Simulation summary

Li₃AsO₄·8H₂O (P1, No. 1) by r2SCAN+rVV10 → electron effective mass at 11° from the normal to the ac plane 0.56 mₑ, electron mass 13° off the c-axis 0.57 mₑ, effective mass m_n* for electrons 15° away from the a axis 0.60 mₑ
LiMn₂Cr₃O₈ (R3m, No. 160) by r2SCAN+U → effective mass of electrons in the (001) plane 1.4 mₑ, electron effective mass m_e* along the c direction 0.94 mₑ
CsTbZnS3 (Cmcm) by r2SCAN+rVV10 → effective electron mass in the a direction 0.29 mₑ, electron effective mass m_e* along the c direction 1.4 mₑ, conduction-band effective mass along b 1.8 mₑ
RbK₂AsBr₆ (R3, No. 146) by r2SCAN+rVV10 → effective mass of electrons in the (001) plane 1.9 mₑ, electron effective mass m_e* along the c direction 1.3 mₑ
VF3 (P21/c) by r2SCAN+U → effective mass of conduction electrons along a direction inclined 18° to the reciprocal lattice vector a* 11 mₑ, electron mass 18° off the c-axis 15 mₑ, conduction-band effective mass along b 17 mₑ
Cs₂Sc₂ZrS₆ (C2/m, No. 12) by r2SCAN+rVV10 → conduction-band effective mass along b 0.54 mₑ, effective mass of conduction electrons along a direction inclined 7° to the reciprocal lattice vector a* 0.75 mₑ, electron mass 7° off the c-axis 1.5 mₑ
CaMgSi₂O₆ diopside by r2SCAN meta-GGA → electron mass 33° off the c-axis 0.43 mₑ, conduction-band effective mass along b 0.47 mₑ, effective mass of conduction electrons along a direction inclined 33° to the reciprocal lattice vector a* 0.50 mₑ
C4H4IN3 (Cmce) by r2SCAN+rVV10 → conduction-band effective mass along b 1.8 mₑ, effective electron mass in the a direction 2.5 mₑ, electron effective mass m_e* along the c direction 7.4 mₑ
Na₂Sc₂PaS₆ (C2/m, No. 12) by r2SCAN meta-GGA → electron effective mass m_e* at 12° to [101̄] 1.1 mₑ, conduction-band effective mass along b 1.5 mₑ, electron effective mass m_e* at 9° to [101] 1.6 mₑ
Na3NdY2S6 (C2/m) by r2SCAN meta-GGA → effective electron mass in the a direction 0.52 mₑ, conduction-band effective mass along b 0.52 mₑ, effective mass of electrons along the ab-plane normal 0.72 mₑ
TlNi₂SbO₆ (R3, No. 146) by r2SCAN+U → effective mass of electrons in the (001) plane 0.28 mₑ, electron effective mass m_e* along the c direction 0.27 mₑ
OsO(PO4) (C2/c) by r2SCAN meta-GGA → effective mass of conduction electrons along a direction inclined 12° to the reciprocal lattice vector a* 2.1 mₑ, conduction-band effective mass along b 3.3 mₑ, electron mass 12° off the c-axis 11 mₑ
C₄H₄N₄O (P2₁/c, No. 14) by r2SCAN+rVV10 → conduction-band effective mass along b 5.5 mₑ, effective mass m_n* for electrons 4° away from the a axis 12 mₑ, effective electron mass at 4° to the ab-plane normal 42 mₑ
MnGe2Te2F2 (P-4m2) by r2SCAN meta-GGA → effective mass of electrons in the (001) plane 0.24 mₑ, electron effective mass m_e* along the c direction 1.1 mₑ
VSe2F5 (P-1) by r2SCAN+U+rVV10 → effective mass m_n* for electrons 2° away from the a axis 0.24 mₑ, electron effective mass at 23° from the normal to the ac plane 2.9 mₑ, electron effective mass m_e* at 20° to [111̄] 14 mₑ
CH₈AsN₃O₄ (P2₁/c, No. 14) by r2SCAN+rVV10 → effective electron mass at 5° to the ab-plane normal 0.63 mₑ, electron mass transverse to that direction 0.71 mₑ
LiBaCeO₃ (Cmcm, No. 63) by r2SCAN+U → effective electron mass in the a direction 0.42 mₑ, conduction-band effective mass along b 0.70 mₑ, electron effective mass m_e* along the c direction 0.96 mₑ
PdO2 (P63mc) by r2SCAN+rVV10 → effective mass of electrons in the (001) plane 0.79 mₑ, electron effective mass m_e* along the c direction 0.97 mₑ
ThHfN₂Te (P2₁/m, No. 11) by r2SCAN meta-GGA → effective electron mass at 6° to the ab-plane normal 0.61 mₑ, conduction-band effective mass along b 0.79 mₑ, effective mass m_n* for electrons 6° away from the a axis 2.1 mₑ
C₁₈H₁₆S₂ (P1̄, No. 2) by r2SCAN+rVV10 → effective mass m_n* for electrons 2° away from the a axis 3.0 mₑ, electron mass 9° off the c-axis 4.5 mₑ, electron effective mass at 9° from the normal to the ac plane 7.3 mₑ
NaLi₃Np₂Se₆ (C2/m, No. 12) by r2SCAN meta-GGA → effective electron mass at 17° to the ab-plane normal 34 mₑ, conduction-band effective mass along b 41 mₑ
monoclinic fergusonite-type HoNbO₄ by r2SCAN meta-GGA → electron mass 8° off the c-axis 1.2 mₑ, effective mass of conduction electrons along a direction inclined 8° to the reciprocal lattice vector a* 2.0 mₑ, conduction-band effective mass along b 5.1 mₑ
r-BS by r2SCAN+rVV10 → effective mass of electrons in the (001) plane 0.35 mₑ, electron effective mass m_e* along the c direction 1.1 mₑ
CuInI₂Br₂ (P1, No. 1) by r2SCAN+rVV10 → electron effective mass m_e* at 12° to [110] 0.37 mₑ, electron effective mass m_e* at 12° to [11̄0] 0.40 mₑ, effective electron mass at 9° to the ab-plane normal 0.53 mₑ
CaGd2O4 (Cmcm) by r2SCAN meta-GGA → effective electron mass in the a direction 0.55 mₑ, conduction-band effective mass along b 0.94 mₑ, electron effective mass m_e* along the c direction 1.9 mₑ
CuCoAs₂O₇ (P1, No. 1) by r2SCAN+U → effective electron mass at 8° to the ab-plane normal 4.5 mₑ, electron effective mass at 9° from the normal to the ac plane 10 mₑ, effective mass m_n* for electrons 6° away from the a axis 26 mₑ
YAgS₂ (Pnma, No. 62) by r2SCAN meta-GGA → conduction-band effective mass along b 0.46 mₑ, effective electron mass in the a direction 0.60 mₑ, electron effective mass m_e* along the c direction 0.70 mₑ
KNaNbBr₆ (P3̄1c, No. 163) by r2SCAN+rVV10 → effective mass of electrons in the (001) plane 3.3 mₑ, electron effective mass m_e* along the c direction 4.3 mₑ
MgAl₄S₇ (Pmn2₁, No. 31) by r2SCAN meta-GGA → effective electron mass in the a direction 0.29 mₑ, conduction-band effective mass along b 0.47 mₑ, electron effective mass m_e* along the c direction 0.53 mₑ
AgMg₂AlS₄ (I4̄2m, No. 121) by r2SCAN meta-GGA → effective mass of electrons in the (001) plane 0.27 mₑ, electron effective mass m_e* along the c direction 0.28 mₑ
Fr₂AgCuF₆ (I4/mmm, No. 139) by r2SCAN meta-GGA → effective mass of electrons in the (001) plane 11 mₑ, electron effective mass m_e* along the c direction 0.65 mₑ
C₄H₃Cl₄O₄Rb (P1̄, No. 2) by r2SCAN+rVV10 → electron effective mass m_e* at 10° to [110] 5.6 mₑ, effective electron mass at 16° to the ab-plane normal 10 mₑ, electron effective mass m_e* at 16° to [11̄0] 24 mₑ